Calculations on Ta2Se in P4/nmm with r2SCAN+D3(BJ) (remark: without LO-TO splitting) yield a maximum zone-center phonon frequency (no LO-TO splitting) of 219 cm-1.
With HSE06, we obtain for CdO in I4/m a calculated direct gap Eg,dir of 1.621 eV. In the lab, CdO (rocksalt, Fm-3m) shows a smallest direct gap of 2.3 eV (optical band gap).